ordered Al0.75In0.25P0.5As0.25Sb0.25 [Pmm2]; PET-OMat-S (machine-learned potential); bulk modulus B: 63 GPa
HfZr3Si4Se4 [I4mm]; PET-OMAD-S+D3(BJ) (machine-learned potential); bulk modulus B: 124 GPa
ordered HgSe0.4Te0.6 [C2]; PET-OMat-S+D3(BJ) (machine-learned potential); bulk modulus B: 42 GPa
SnPbSTe [R3m]; GGA-PBE; bulk modulus B: 34 GPa
CaMgSe2 [P4/mmm]; LDA; bulk modulus B: 62 GPa
InAlCO [P3m1]; MACE-MPA-0 (machine-learned potential); bulk modulus B: 123 GPa
ordered Ga0.25Al0.75P0.25Sb0.75 [Pm]; PET-OMAD-S (machine-learned potential); bulk modulus B: 56 GPa
NbLi3Te4 [P-43m]; GGA-PBEsol; bulk modulus B: 8 GPa